transition-state theory on r2SCAN+rVV10 gives the reaction Ge-H* + GeH4 → Ge-GeH3* + H2 on Ge(100)-(2×1) with H-Ge-Ge-H surface dimers (one H per dimer atom) (in-plane cell area 1.28 nm², pressure of the gas 10 Pa) (remark: not checked against measurements; other bonds change too) a log10 of the prefactor of desorption of the gaseous product in s⁻¹ (250 °C) of 11.7 and a log10 of the rate constant of desorption of the gaseous product in s⁻¹ (250 °C) of 12.3.